CoMnSeO6 (space group C2/c), at 600 K by r²SCAN+U → lattice thermal conductivity (kL) 8.5 W/(m K), κL (isotopically pure) 8.6 W/(m K), κph with boundary scattering for 100 nm grains 6.6 W/(m K), lattice heat diffusivity 2.2 mm²/s, heat capacity at constant volume (Cv) 3.92 MJ/(m³ K), heat-capacity-weighted anharmonic linewidth-to-frequency ratio in percent 1.7
YMnS₃ (space group Pnma), at 300 K by r2SCAN → lattice thermal conductivity (kL) 1.7 W/(m K), κL (isotopically pure) 1.7 W/(m K), κph with boundary scattering for 100 nm grains 1.4 W/(m K), lattice heat diffusivity 0.88 mm²/s, heat capacity at constant volume (Cv) 1.94 MJ/(m³ K), heat-capacity-weighted anharmonic linewidth-to-frequency ratio in percent 3.2
BiCu₂O₂(PO₄) (space group Pnma), at 600 K by r2SCAN → κL,a 0.82 W/(m K), phonon thermal conductivity along b 2.4 W/(m K), lattice thermal conductivity along the c axis 1.2 W/(m K)
PbIn₂S₄ (space group Pnma), at 300 K by r2SCAN → κL,a 0.59 W/(m K), phonon thermal conductivity along b 1.1 W/(m K), lattice thermal conductivity along the c axis 0.64 W/(m K)